DFT results

rhombohedral InSbSi₂Te₆ (R3), temperature: 600, bands: hse06, carriers: holes, doping: 19 | strained cells' stresses (r²SCAN+rVV10) | P-wave modulus (AMSET input) 45 GPa
LiTi6N8 (Fm-3m) | r2SCAN meta-GGA | lowest of the three principal plasma energies 4.76 eV | intermediate principal plasma energy normalized to the largest 1 | solar absorptance α_s (flat surface) 54 % | daylight transmittance at a film thickness of 10 nm 26 % | plasmonic figure of merit −ε′/ε″ at 633 nm 0.00 | reflectivity at 633 nm 37 %